K3GdP2S8 (space group P21); r²SCAN+rVV10; mean Bader charge (K): 0.85 e; mean Bader charge (Gd): 1.95 e; mean Bader charge (P): 1.64 e; mean Bader charge (S): -0.97 e
Rb3HTe (space group Pm-3m); r²SCAN+rVV10; mean Bader charge (Rb): 0.76 e; mean Bader charge (H): -0.75 e; mean Bader charge (Te): -1.52 e
Ca4RhPd (space group C2/c); DFT (r2SCAN); mean Bader charge (Ca): 1.19 e; mean Bader charge (Rh): -2.25 e; mean Bader charge (Pd): -2.49 e
TaWAl6 (space group P4/mmm); DFT (r2SCAN); mean Bader charge (Ta): -1.34 e; mean Bader charge (W): -3.73 e; mean Bader charge (Al): 0.85 e
BaZn2In9 (space group P6/mmm); DFT (r2SCAN); mean Bader charge (Ba): 1.26 e; mean Bader charge (Zn): -0.16 e; mean Bader charge (In): -0.10 e
KNaTiBr6 (space group P312); r²SCAN+rVV10; mean Bader charge (K): 0.86 e; mean Bader charge (Na): 0.87 e; mean Bader charge (Ti): 1.97 e; mean Bader charge (Br): -0.62 e
VFe3Pt4 (space group Pmma); DFT (r2SCAN); mean Bader charge (V): 1.28 e; mean Bader charge (Fe): 0.73 e; mean Bader charge (Pt): -0.87 e
Sr2Ag2RuO6 (space group C2/m); DFT (r2SCAN); mean Bader charge (Ag): 0.57 e; mean Bader charge (Sr): 1.62 e; mean Bader charge (Ru): 2.22 e; mean Bader charge (O): -1.10 e
La5ZnTe4 (space group I4/m); r²SCAN+rVV10; mean Bader charge (La): 1.46 e; mean Bader charge (Zn): -1.61 e; mean Bader charge (Te): -1.43 e
Ge2SiF8 (space group C2/m); r²SCAN+rVV10; mean Bader charge (Ge): 1.59 e; mean Bader charge (Si): 3.42 e; mean Bader charge (F): -0.83 e
ordered Hf0.75Ti0.25 (space group Pmm2); DFT (r2SCAN); mean Bader charge (Hf): -0.18 e; mean Bader charge (Ti): 0.54 e
Ca2Rh3Si5 (space group C2/c); DFT (r2SCAN); mean Bader charge (Ca): 1.38 e; mean Bader charge (Rh): -1.19 e; mean Bader charge (Si): 0.16 e
MnPd2Ag (space group P4/mmm); DFT (r2SCAN); mean Bader charge (Mn): 0.93 e; mean Bader charge (Pd): -0.43 e; mean Bader charge (Ag): -0.06 e
Mg4TiPd5 (space group P4/mmm); DFT (r2SCAN); mean Bader charge (Mg): 1.58 e; mean Bader charge (Ti): 1.40 e; mean Bader charge (Pd): -1.54 e
SrY2S3 (space group Immm); DFT (r2SCAN); mean Bader charge (Sr): 1.39 e; mean Bader charge (Y): 1.78 e; mean Bader charge (S): -1.65 e
Pd5Ag (space group Pmmn); DFT (r2SCAN); mean Bader charge (Pd): -0.03 e; mean Bader charge (Ag): 0.15 e
Ba4SnTe5 (space group I4/mmm); r²SCAN+rVV10; mean Bader charge (Ba): 1.40 e; mean Bader charge (Sn): 0.75 e; mean Bader charge (Te): -1.27 e
Gd3MgPdCd2Ga2 (space group Amm2); DFT (r2SCAN); mean Bader charge (Gd): 1.42 e; mean Bader charge (Mg): 1.42 e; mean Bader charge (Pd): -1.63 e; mean Bader charge (Cd): -0.42 e; mean Bader charge (Ga): -1.60 e
Y8BSe3S4 (space group R-3m); DFT (r2SCAN); mean Bader charge (Y): 1.74 e; mean Bader charge (B): -2.54 e; mean Bader charge (Se): -1.56 e; mean Bader charge (S): -1.66 e
ZnCrSF5 (space group P1); r²SCAN+U; mean Bader charge (Zn): 1.39 e; mean Bader charge (Cr): 2.08 e; mean Bader charge (S): 0.10 e; mean Bader charge (F): -0.71 e
ScGa3 (space group R-3m); DFT (r2SCAN); mean Bader charge (Sc): 1.43 e; mean Bader charge (Ga): -0.48 e
CeOCl (space group P4/nmm); r²SCAN+U; mean Bader charge (Ce): 2.12 e; mean Bader charge (O): -1.33 e; mean Bader charge (Cl): -0.79 e
Ta3V2W4 (space group P-3m1); DFT (r2SCAN); mean Bader charge (Ta): 0.42 e; mean Bader charge (V): 0.82 e; mean Bader charge (W): -0.72 e
Y4ZrIr5 (space group P4/mmm); DFT (r2SCAN); mean Bader charge (Y): 1.69 e; mean Bader charge (Zr): 1.79 e; mean Bader charge (Ir): -1.71 e
Rb4HCl3 (space group Cmmm); r²SCAN+rVV10; mean Bader charge (Rb): 0.83 e; mean Bader charge (H): -0.78 e; mean Bader charge (Cl): -0.85 e
ordered AlSb0.125As0.875 (space group F-43m); DFT (r2SCAN); mean Bader charge (Al): 2.05 e; mean Bader charge (Sb): -1.94 e; mean Bader charge (As): -2.06 e
Hf4AuInC2 (space group P-6m2); DFT (r2SCAN); mean Bader charge (Hf): 1.71 e; mean Bader charge (Au): -1.37 e; mean Bader charge (In): -0.94 e; mean Bader charge (C): -2.27 e
Cs6AuH3F2 (space group C2/m); r²SCAN+rVV10; mean Bader charge (Cs): 0.80 e; mean Bader charge (Au): -0.77 e; mean Bader charge (H): -0.75 e; mean Bader charge (F): -0.89 e
Cu4HfTe4 (space group I-42m); r²SCAN+rVV10; mean Bader charge (Cu): 0.13 e; mean Bader charge (Hf): 1.67 e; mean Bader charge (Te): -0.55 e
Na3Nd2SbSe6 (space group C2/m); r²SCAN+rVV10; mean Bader charge (Na): 0.86 e; mean Bader charge (Nd): 1.87 e; mean Bader charge (Sb): 1.09 e; mean Bader charge (Se): -1.23 e
C24H46Cl2P2Pt (space group P-1); r²SCAN+rVV10; mean Bader charge (Pt): 0.21 e; mean Bader charge (C): -0.14 e; mean Bader charge (P): 1.83 e; mean Bader charge (H): 0.01 e; mean Bader charge (Cl): -0.53 e
Mg2HgTe3 (space group Cc); r²SCAN+rVV10; mean Bader charge (Mg): 1.60 e; mean Bader charge (Hg): 0.20 e; mean Bader charge (Te): -1.13 e